Computed values

the reaction [VO2(OH)2]⁻ + C6H8O7 ⇌ [VO(C6H5O7)(OH)(H2O)]⁻ + H2O in aqueous solution (ligand, in any protonation state: citrate) was studied in r2SCAN-D4/SMD//B3LYP-D4 with 12 explicit outer waters (remark: not checked against measurements, and ωB97M-V/SMD's mean absolute error on binding constants is 2.5 log units), where its log_10 K (25 °C) equals 1.0.
the reaction of [Sn(C2H4NO2)(OH)3(H2O)] with C2H5NO2 in water to give [Sn(C2H4NO2)2(OH)2] and 2 H2O (ligand, in any protonation state: glycinate) was studied in r2SCAN-D4/SMD//B3LYP-D4 with 12 explicit outer waters (remark: not checked against measurements, and ωB97M-V/SMD's mean absolute error on binding constants is 2.5 log units), where its log_10 K (25 °C) equals -1.8.
Within ωB97M-V/SMD//B3LYP-D4 with no outer waters, the aqueous ligand exchange reaction [WO4]²⁻ + C2H5NO2 → [WO3(C2H3NO2)]²⁻ + H2O (ligand, in any protonation state: acetohydroxamate) (remark: not checked against measurements, and ωB97M-V/SMD's mean absolute error on binding constants is 9.3 log units) is found to have a log_10 K (25 °C) of 1.9 and a Δ_rG⦵(25 °C) of -11.0 kJ mol⁻¹.
the aqueous equilibrium [Si(C3H2O4)(OH)4]²⁻ + C3H4O4 ⇌ [Si(C3H2O4)2(OH)2]²⁻ + 2 H2O (ligand, in any protonation state: malonate) was studied in r2SCAN-D4/SMD//B3LYP-D4 with 12 explicit outer waters (remark: not checked against measurements, and ωB97M-V/SMD's mean absolute error on binding constants is 2.5 log units; a species often fell apart among outer waters), where its log_10 K (25 °C) equals 5.9.
the aqueous equilibrium [Sb(OH)3] + Br⁻ + H⁺ ⇌ [SbBr(OH)2(H2O)] was studied in PBE0-D3(BJ)/SMD//B3LYP-D4 with 12 explicit outer waters (remark: not checked against measurements, and ωB97M-V/SMD's mean absolute error on binding constants is 2.5 log units), where its log_10 K (25 °C) equals -0.5.
Within r2SCAN-D4/SMD//B3LYP-D4 with 12 explicit outer waters, the aqueous equilibrium [Ru(OH)4(H2O)2] + HSO4⁻ + H⁺ ⇌ [RuO(SO4)(H2O)4] + H2O (ligand, in any protonation state: sulfate) (remark: not checked against measurements, and ωB97M-V/SMD's mean absolute error on binding constants is 2.5 log units) is found to have a log_10 K (25 °C) of -0.6.
the reaction [WO4]²⁻ + C7H6O3 ⇌ [WO2(C7H4O3)(OH)2]²⁻ in aqueous solution (ligand, in any protonation state: salicylate) was studied in LC-ωPBE-D3(BJ)/SMD//B3LYP-D4 with no outer waters (remark: not checked against measurements, and ωB97M-V/SMD's mean absolute error on binding constants is 9.3 log units), where its log_10 K (25 °C) equals 4.6.
Within PBE0-D3(BJ)/SMD//B3LYP-D4 with no outer waters, the reaction of [TaO(OH)3(H2O)2] with C6H15NO3 in water to give [Ta(C6H12NO3)(OH)2] and 4 H2O (ligand, in any protonation state: triethanolamine) (remark: not checked against measurements, and ωB97M-V/SMD's mean absolute error on binding constants is 9.3 log units) is found to have a log_10 K (25 °C) of 15.7.